formula	symmetry	method	remark	double layer's capacitance in RPBE [μF/cm²]	potential of zero charge in RPBE [V]
monoclinic As3Se4	C2/m	RPBE	on (11−2)	12.1	-0.26
rhombohedral CuGeAsTe	R3m	RPBE	on (01−12)	13.9	0.20
ullmannite-type PdSbS	-	RPBE	on (100)	13.9	-0.05
tetragonal Mn3Co4Ge	I4/mmm	RPBE	on (001)	18.3	-0.99